{"formula": "Ni₃Co₁₃", "sg": "Amm2, #38", "case": "neutral Ni-site vacancy (V(Ni)) (next to 9 Co and 3 Ni), 32-atom cell", "xc": "r2SCAN+rVV10", "average DOS within approximately ±0.4 eV of the Fermi level [states/eV per atom]": 0.814, "near-EF spin polarization [%]": -68.06, "net spin magnetic moment per cell [Bohr magnetons]": 50.43, "largest atomic spin magnetic moment [Bohr magnetons]": 1.946}
{"formula": "BiScO₄", "sg": "Cmmm, #65", "case": "Cd incorporated on the Sc sublattice (Cd(Sc)), 1 in 4", "xc": "PBEsol", "energy of substitution [eV]": 8.23}